Compound, Symmetry, Method, Result
rhombohedral K2Ca(TeO3)2, R-3m, r2SCAN, "electrons per atom (filled shells, O 2p) 5.1; band centre from the valence band top (filled shells, O 2p) -1.90 eV"
rhombohedral AgGa2Al, R3m, r2SCAN, "electrons per atom (filled shells, Ag 4d) 9.8; band centre from the Fermi level (filled shells, Ag 4d) -5.53 eV; electrons per atom (filled shells, Ga 4s) 1.2; band centre from the Fermi level (filled shells, Ga 4s) -5.89 eV; electrons per atom (filled shells, Ga 4p) 2.1; band centre from the Fermi level (filled shells, Ga 4p) -4.21 eV"
tetragonal Sr2Pd3AlSi4, P-4m2, r2SCAN, "electrons per atom (filled shells, Pd 4d) 9.3; band centre from the Fermi level (filled shells, Pd 4d) -3.90 eV; electrons per atom (filled shells, Al 3p) 2.2; band centre from the Fermi level (filled shells, Al 3p) -4.08 eV; electrons per atom (filled shells, Si 3p) 3.1; band centre from the Fermi level (filled shells, Si 3p) -3.08 eV"
C4H6F4O2, P21/c, r²SCAN+rVV10, "electrons per atom (filled shells, C 2p) 2.3; band centre from the valence band top (filled shells, C 2p) -5.32 eV; electrons per atom (filled shells, H 1s) 0.6; band centre from the valence band top (filled shells, H 1s) -4.81 eV; electrons per atom (filled shells, O 2p) 4.7; band centre from the valence band top (filled shells, O 2p) -3.00 eV"
monoclinic Zr6Ga2C, P21/c, r2SCAN, "electrons per atom (filled shells, Zr 4d) 2.9; band centre from the Fermi level (filled shells, Zr 4d) -1.52 eV; electrons per atom (filled shells, Ga 4s) 1.2; band centre from the Fermi level (filled shells, Ga 4s) -6.53 eV; electrons per atom (filled shells, Ga 4p) 2.6; band centre from the Fermi level (filled shells, Ga 4p) -1.83 eV"
trigonal CaSnVF6, P-31c, r²SCAN+U, "electrons per atom (filled shells, Sn 5s) 1.9; band centre from the valence band top (filled shells, Sn 5s) -5.40 eV; electrons per atom (filled shells, Sn 5p) 0.7; band centre from the valence band top (filled shells, Sn 5p) -6.93 eV; electrons per atom (filled shells, V 3d) 3.4; band centre from the valence band top (filled shells, V 3d) -0.76 eV"
AgTeSe, R3m, r²SCAN+rVV10, "electrons per atom (filled shells, Se 4p) 4.5; band centre from the Fermi level (filled shells, Se 4p) -3.44 eV"
orthorhombic SrSb2S4, Cmcm, r²SCAN+rVV10, "electrons per atom (filled shells, Sb 5s) 1.9; band centre from the valence band top (filled shells, Sb 5s) -8.46 eV; electrons per atom (filled shells, Sb 5p) 2.3; electrons per atom (filled shells, S 3p) 4.8; band centre from the valence band top (filled shells, S 3p) -3.03 eV"
tetragonal Sr2Cu3ZnAl4, P-4m2, r2SCAN, "electrons per atom (filled shells, Cu 3d) 9.7; band centre from the Fermi level (filled shells, Cu 3d) -3.28 eV; electrons per atom (filled shells, Zn 3d) 9.9; band centre from the Fermi level (filled shells, Zn 3d) -7.51 eV; electrons per atom (filled shells, Al 3p) 2.7; band centre from the Fermi level (filled shells, Al 3p) -2.30 eV"
Ca5Cd3Br16, Cm, r²SCAN+rVV10, "electrons per atom (filled shells, Cd 4d) 10; band centre from the valence band top (filled shells, Cd 4d) -6.81 eV; electrons per atom (filled shells, Br 4p) 5.7; band centre from the valence band top (filled shells, Br 4p) -1.10 eV"
orthorhombic YbPdSn, -, r2SCAN, "electrons per atom (filled shells, Sn 5s) 1.2; band centre from the Fermi level (filled shells, Sn 5s) -7.75 eV; electrons per atom (filled shells, Sn 5p) 2.8; band centre from the Fermi level (filled shells, Sn 5p) -2.67 eV"
LaPt3In3, P63/m, r2SCAN, "electrons per atom (filled shells, In 5s) 1.2; band centre from the Fermi level (filled shells, In 5s) -5.98 eV; electrons per atom (filled shells, In 5p) 1.9; band centre from the Fermi level (filled shells, In 5p) -3.37 eV"
hexagonal Li3La3InSi2, P-62m, r2SCAN, "electrons per atom (filled shells, In 5p) 2.7; band centre from the Fermi level (filled shells, In 5p) -0.83 eV; electrons per atom (filled shells, Si 3p) 3.3; band centre from the Fermi level (filled shells, Si 3p) -1.22 eV"
rhombohedral Ba4Cr2WMoO12, R-3m, r²SCAN+U, "electrons per atom (filled shells, Mo 4d) 3.8; band centre from the valence band top (filled shells, Mo 4d) -4.04 eV; electrons per atom (filled shells, O 2p) 5.0; band centre from the valence band top (filled shells, O 2p) -3.96 eV"
trigonal RbAgHfF6, P-31c, r2SCAN, "electrons per atom (filled shells, F 2p) 5.6; band centre from the valence band top (filled shells, F 2p) -3.61 eV"
NbNi4Ge2, P42/mnm, r2SCAN, "electrons per atom (filled shells, Ge 4p) 3.2; band centre from the Fermi level (filled shells, Ge 4p) -4.35 eV"
tetragonal Y4Ni3Ga16, P4/mmm, r2SCAN, "electrons per atom (filled shells, Y 4d) 2.4; band centre from the Fermi level (filled shells, Y 4d) -3.11 eV; electrons per atom (filled shells, Ni 3d) 8.8; band centre from the Fermi level (filled shells, Ni 3d) -2.61 eV; electrons per atom (filled shells, Ga 4s) 1.1; band centre from the Fermi level (filled shells, Ga 4s) -6.82 eV"
orthorhombic YNi2Al5, Immm, r2SCAN, "electrons per atom (filled shells, Y 4d) 2.1; band centre from the Fermi level (filled shells, Y 4d) -2.39 eV; electrons per atom (filled shells, Ni 3d) 8.9; band centre from the Fermi level (filled shells, Ni 3d) -2.46 eV; electrons per atom (filled shells, Al 3p) 2.3; band centre from the Fermi level (filled shells, Al 3p) -3.74 eV"
monoclinic Li3Gd(BO3)2, P21/c, r2SCAN, "electrons per atom (filled shells, O 2p) 5.0; band centre from the valence band top (filled shells, O 2p) -2.45 eV"
K5PuO5, C2/c, r²SCAN+U, "electrons per atom (filled shells, K 3p) 5.9; band centre from the valence band top (filled shells, K 3p) -13.48 eV; electrons per atom (filled shells, Pu 6d) 1.7; band centre from the valence band top (filled shells, Pu 6d) -2.81 eV; electrons per atom (filled shells, Pu 5f) 4.7; band centre from the valence band top (filled shells, Pu 5f) -1.65 eV"
rhombohedral Bi2CdRhO6, R3, r2SCAN, "electrons per atom (filled shells, Rh 4d) 7.1; band centre from the Fermi level (filled shells, Rh 4d) -2.99 eV; electrons per atom (filled shells, O 2p) 5.0; band centre from the Fermi level (filled shells, O 2p) -3.69 eV"
monoclinic BaWO3(SeO3), P21/c, r2SCAN, "electrons per atom (filled shells, O 2p) 4.9; band centre from the valence band top (filled shells, O 2p) -2.29 eV"
monoclinic AgBSe2, Cc, r2SCAN, "electrons per atom (filled shells, Ag 4d) 9.9; band centre from the valence band top (filled shells, Ag 4d) -3.38 eV; electrons per atom (filled shells, B 2p) 2.3; electrons per atom (filled shells, Se 4p) 4.4; band centre from the valence band top (filled shells, Se 4p) -3.23 eV"
monoclinic In2GaSnSe6, C2/c, r²SCAN+rVV10, "electrons per atom (filled shells, In 5s) 1.0; band centre from the Fermi level (filled shells, In 5s) -6.57 eV; electrons per atom (filled shells, In 5p) 1.6; electrons per atom (filled shells, Ga 4s) 1.0; band centre from the Fermi level (filled shells, Ga 4s) -7.75 eV; electrons per atom (filled shells, Ga 4p) 1.7"
tetragonal Cs2CuBr5, I4mm, r²SCAN+rVV10, "electrons per atom (filled shells, Cs 5p) 6.0; band centre from the valence band top (filled shells, Cs 5p) -6.94 eV; electrons per atom (filled shells, Cu 3d) 9.4; band centre from the valence band top (filled shells, Cu 3d) -2.74 eV; electrons per atom (filled shells, Br 4p) 5.5; band centre from the valence band top (filled shells, Br 4p) -1.75 eV"
BaCm2O4, Pnma, r2SCAN, "electrons per atom (filled shells, Ba 5p) 5.9; band centre from the valence band top (filled shells, Ba 5p) -11.96 eV; electrons per atom (filled shells, Cm 6d) 1.2; band centre from the valence band top (filled shells, Cm 6d) -3.07 eV; electrons per atom (filled shells, Cm 5f) 7.1; band centre from the valence band top (filled shells, Cm 5f) -1.15 eV"
tetragonal tungsten bronze K2YNb5O15, -, r2SCAN, "electrons per atom (filled shells, K 3p) 6.0; band centre from the valence band top (filled shells, K 3p) -11.63 eV; electrons per atom (filled shells, Y 4d) 1.0; band centre from the valence band top (filled shells, Y 4d) -2.79 eV; electrons per atom (filled shells, Nb 4d) 2.5; band centre from the valence band top (filled shells, Nb 4d) -3.99 eV"
tetragonal copper gallium oxide, I-42d, r2SCAN, "electrons per atom (filled shells, O 2p) 5.0; band centre from the Fermi level (filled shells, O 2p) -5.59 eV"
NaLi5Cl6, C2/m, r2SCAN, "electrons per atom (filled shells, Cl 3p) 5.8; band centre from the valence band top (filled shells, Cl 3p) -1.17 eV"
orthorhombic Rb2Be2Si2O7, Pnn2, r2SCAN, "electrons per atom (filled shells, Rb 4p) 5.9; band centre from the valence band top (filled shells, Rb 4p) -8.55 eV; electrons per atom (filled shells, Si 3p) 0.9; band centre from the valence band top (filled shells, Si 3p) -4.05 eV; electrons per atom (filled shells, O 2p) 5.2; band centre from the valence band top (filled shells, O 2p) -2.29 eV"
orthorhombic Sc6Zn5Ga, Cmmm, r2SCAN, "electrons per atom (filled shells, Sc 3d) 2.1; band centre from the Fermi level (filled shells, Sc 3d) -1.63 eV; electrons per atom (filled shells, Zn 3d) 9.9; band centre from the Fermi level (filled shells, Zn 3d) -7.28 eV; electrons per atom (filled shells, Ga 4s) 1.3; band centre from the Fermi level (filled shells, Ga 4s) -6.58 eV"
triclinic Tl2PbSnF6, P1, r2SCAN, "electrons per atom (filled shells, Pb 6p) 0.8; band centre from the valence band top (filled shells, Pb 6p) -3.86 eV; electrons per atom (filled shells, Sn 5s) 1.6; band centre from the valence band top (filled shells, Sn 5s) -3.29 eV; electrons per atom (filled shells, Sn 5p) 0.9; band centre from the valence band top (filled shells, Sn 5p) -3.38 eV"